Computed values

SOGGA run on tetragonal Mg2CuAlSe4 [I-42m, #121], biaxially strained by -3% in the (100) plane finished: lowest optical phonon at the zone centre (negative if imaginary) = 51.94 cm⁻¹
DFT-HSE06 run on NiAs-type TiS, uniaxially strained by -2.4% along [1-100] finished: density of states within about 0.2 eV of the Fermi level = 0.282 states/eV per atom, mean Fermi velocity = 3.586 10⁵ m/s, energy relative to the unstrained cell = 3.200 meV/atom, uniaxial stress, positive in tension = -4.057 GPa
HISS run on tetragonal MoCuAl2 [P4/mmm, #123] finished: lowest optical phonon at the zone centre (negative if imaginary) = 177.1 cm⁻¹
DFT-HSE06 run on rhombohedral ordered Sn0.2Ge0.8Se0.8Te0.2 [R3m, #160] finished: theoretical smallest direct gap = 0.631 eV
DFT-r2SCAN run on tetragonal Li2HgBr4 [I-42m, #121], under 1 GPa (remark: without LO-TO splitting) finished: top optical phonon = 341 cm⁻¹
r2SCAN-L run on Co2CuAl [Fm-3m] finished: energy of formation = -0.1 eV per atom
DFT-PBEsol run on tetragonal ordered Ti4FeZn0.5Cd0.5 [I4/mmm, #139], uniaxially strained by +0.75% along [001] finished: volume = 15 Å³ per atom
DFT-r2SCAN run on tetragonal Sc3CoNiPt [I4/mmm, #139] finished: theoretical band gap = 0.0 eV
DFT-r2SCAN run on Hg3ZnSe4 [Amm2], at 2 GPa (remark: without LO-TO splitting) finished: top optical phonon = 201 cm⁻¹
N12 run on tetragonal ordered NaBa0.5Sr0.5P [P-4m2, #115] (remark: without LO-TO splitting) finished: top optical phonon = 225 cm⁻¹
rigid-ion Morse (force field) run on rhombohedral CaMnSi2O6 [R-3, #148] (remark: without LO-TO splitting) finished: top optical phonon = 919 cm⁻¹
DFT-PBEsol run on rhombohedral MnCo2Zn4 [R-3m, #166] finished: volume = 12 Å³ per atom
DFT (LDA) run on cubic Be3HgTe4 [P-43m, #215], +3% (110) biaxial strain, out-of-plane dimension fixed finished: theoretical band gap = 0.9 eV
DFT (LDA) run on rhombohedral ordered LiTa0.5Nb0.5Se3 [R3, #146] (remark: doubtful: it includes the strain energy of another functional's geometry) finished: energy of mixing from LiTaSe3 and LiNbSe3 in the R3c structure = -0.471 meV/atom
optB88-vdW run on orthorhombic Pd3Sn [Pmmn, #59] (remark: doubtful: it includes the strain energy of another functional's geometry) finished: energy of formation = -0.3 eV per atom
DFT (LDA) run on triclinic LiAgIn2SeS3 [P1, #1] (remark: doubtful: it includes the strain energy of another functional's geometry) finished: energy of formation = -0.7 eV per atom